Computed values

Within BLYP, TiHf5Zr3 (space group P-62m) (remark: doubtful: it includes the strain energy of another functional's geometry) is found to have a mixing energy relative to TiZr8 and TiHf8 in the P6/mmm structure of -12.55 meV/atom.